Q: What does PET-OMat-S (machine-learned potential) give for WCoNi2Si8 (space group No. 99) (remark: without LO-TO splitting)?
A: The highest zone-center phonon frequency is 398 cm-1.

Q: What does RPBE give for Sc3AlN4 (space group Cmmm) (-1.6% biaxial strain in the (001) plane)?
A: The energy relative to the unstrained cell is 7.791 meV/atom and the mean in-plane stress, positive in tension is -7.439 GPa.

Task: estimate the PET-OMAD-S (machine-learned potential) result for TiTaSiGe (space group No. 47).
Answer: lowest optical phonon at the zone centre (negative if imaginary) -56.02 cm⁻¹

Q: What does MS2 give for PbSi4C5 (space group No. 82)?
A: The calculated band gap is 2.2 eV.